| Compound | Case | Theory | Remark | Free energy of TS1 with respect to the isolated reactants at 25 °C (Si–F formation with 2 H transfers) [kJ mol⁻¹] | Gibbs energy change from the separated reactants to transition state 2 (Si–O bond scission accompanied by 2 hydrogen transfers) at 25 °C [kJ mol⁻¹] |
|---|---|---|---|---|---|
| aqueous cleavage of the Si-O bond of Si(CH3)2-O in the ring Si(CH3)2O(SiH2O)2 (a cluster model of a low-k organosilicate) by HF | explicit solvation by 3 further H2O, 1 mol dm⁻³ etchant, by an associative mechanism | ωB97M-V/C-PCM//B3LYP-D4 | this method missed its lab check; in ωB97M-V/SMD it lies below a neighboring minimum, so is no barrier from that side | 93.5 | 98.3 |